Calculated properties

| Compound | System | Method | Remark | Result |
|---|---|---|---|---|
| amorphous SiO2 surface bearing 1.4 free OH groups per square nanometer | etch step (*O)3SiF + HCl(g) → (*O)2SiClF + *OH (HCl breaking the Si-O back bond), at the Si that starts bonded to F at 1.58, O at 1.63, O at 1.63 and O at 1.65 Å, whose 1.65 Å bond breaks, 1.45 nm² cell | HSE06-D3(BJ)//r²SCAN+rVV10 with a ωB97M-V cluster correction | not checked against measurements; one patch of a glass that a learned potential made; one site of one small amorphous model; the surface is metastable, as it has a lower form | pre-reaction adsorption energy (negative = favorable) -0.40 eV |
| amorphous In-Ga oxide (In:Ga = 1:1) | In atom (bonded to 4 O and 1 H; to 4 O without the defect; 2.30 Å from the defect) at interstitial H (charge -1; as H on metal; nearest metals In at 1.8 Å, Ga at 2.1 Å, In at 2.3 Å, Ga at 3.3 Å and In at 3.4 Å) | HSE06 on r²SCAN geometries | such values missed their lab check, which had only other elements; a learned potential made the glass; usually not the lowest form at this charge; the sign means little, as η is near 1 | ¹¹⁵In quadrupole coupling C_Q (eQV_zz/h) 242 MHz |